Q: What does DFT-r2SCAN give for CoNi5 in P4/mmm ((001) in-plane biaxial strain of +1.5%)?
A: The net moment is 0.92 μB per atom.

Q: What does DFT-PBEsol give for WCo5 in Cmmm (+2.4% biaxial strain in the (001) plane)?
A: The longest distance from Co to its first shell of neighbours is 2.577 Å and the strain normal to the (001) plane is -2.610 %.

Task: estimate the DFT-r2SCAN result for W2Ir3Ru3 in P-3m1.
Answer: volume 14.2 Å³ per atom

Q: What does vdW-DF3-opt2 give for AgSn2Sb in R-3m ((0001) in-plane biaxial strain of -1.5%)?
A: The density of states within about 0.2 eV of the Fermi level is 0.429 states/eV per atom and the mean Fermi velocity is 9.439 10⁵ m/s.

Task: estimate the DFT (LDA) result for Cs2RbRhO6 in Fm-3m ((001)-plane biaxial strain: +2%, cell clamped out of plane) (remark: doubtful: the average over energy may be far from the value at the Fermi level itself, and can even change the other way).
Answer: density of states within about 0.2 eV of the Fermi level 1.657 states/eV per atom

Task: estimate the MS2 result for MnAu2Sn in Fm-3m (under uniaxial strain of -1.5% in the [111] direction).
Answer: volume 18.0 Å³ per atom

Task: estimate the r²SCAN+rVV10 result for Pb3GeSe4 in Pm (P1 ordering).
Answer: calculated band gap 0.47 eV

Task: estimate the PBEsol+U result for Pu2O3 in P-3m1 (remark: doubtful).
Answer: density of states within about 0.2 eV of the Fermi level 0.778 states/eV per atom and spin polarisation near the Fermi level 100 %